{"compound": "third intermediate in the aqueous cleavage of the Hf-N bond of Hf(OH)3-NHHf(OH)3 (a cluster model of the oxidised surface of a nitride of Hf) by H2O2 (keeping its O-O bond)", "system": "3 further explicit waters, etchant at 1 mol/L, a path on which the metal first binds the new group; at this point: with the bond whole and a new group other than water on the metal", "method": "B3LYP-D4/C-PCM", "Hf(central)–N(leaving) bond length [Å]": 2.280}